LaTiSbS₆ (#2) | r2SCAN+rVV10 | average volume per atom 23 Å3/atom
Ti₃Mn₈Sn₅(110) slab (#221) | r2SCAN | surface energy σ 1.1 J m⁻²
Mg₂Be₃CN₂ (#194) | r2SCAN | E_f -0.7 eV/atom
CrAuAl₂ (#164) | r2SCAN | average volume per atom 17 Å3/atom
Mg₃InN₃ (#14) | r2SCAN | E_f -0.6 eV/atom
YCoGe (#62), element: Co | PBEsol | principal EFG component V_zz at Co 3.99 10²¹ V/m² | EFG asymmetry parameter η at Co 0.64 | quadrupolar coupling constant (C_Q) of ⁵⁹Co 40.48 MHz | highest ⁵⁹Co NQR frequency 8.31 MHz
Na3VO4·3H2O (R3) | r2SCAN | density 2.49 g cm⁻³ | energy relative to the most stable decomposition products -18 meV per atom | atomization energy per atom 4.13 eV/atom
Ba2SrGe2 (Pnma) | r2SCAN | net spin moment 0.0 μ_B/atom
Li9Fe6V(PO4)8 (Pm) | HSE06 | average volume per atom 10 Å3/atom
Li₃Mg₃AlP₄ (#216) | r2SCANh | theoretical electronic band gap 2.5 eV
Fe₃Si₄O₁₂ (#1) | r2SCAN+U+rVV10 | shear modulus G 33.2 GPa | Young modulus 87.4 GPa
Be₇BP₃ (#160) | r2SCAN | density 2.26 g cm⁻³ | atomization energy per atom 4.08 eV/atom
Fe₄CoNiPd₂Al₈ (#156) | r2SCAN+rVV10 | density 5.83 g cm⁻³ | energy relative to the most stable decomposition products 77 meV per atom | atomization energy per atom 4.71 eV/atom | total DOS at the Fermi energy 0.55 per eV per atom
Ti₁₅CrCu₈O₄ (#166), double counting: fixed, bands: pbesol, kelvin: 600 | PBEsol+DMFT at 600 K with a fixed double counting, paramagnetic | band gap of the paramagnetic state from DMFT 0.0 eV | DMFT mass renormalization 1.49 | Sommerfeld parameter γ per f.u. in dynamical mean-field theory (DMFT) 148.5 mJ/(mol K²) | long-time local moment from DMFT 1.18 Bohr magnetons | DMFT instantaneous local magnetic moment 2.53 Bohr magnetons
Y₂MoN₄ (#70) | r2SCAN | net spin moment 0.0 μ_B/atom
3C-SiC | r2SCAN | E_f -0.3 eV/atom [measured: formation enthalpy -62.7 kJ/mol, or -0.325 eV/atom (3C, 298 K)]